At the PBE0-D3(BJ) level, the gas-phase reaction AsH2(tBu) + H2O → AsH2(OH) + isobutane shows an imaginary frequency of the transition state (absolute value) of 1041 cm^-1, a breaking O-H bond length in the transition state of 1.101 Å, a breaking As-C bond length in the transition state of 2.581 Å, a forming C-H bond length in the transition state of 1.573 Å and a forming As-O bond length in the transition state of 2.103 Å.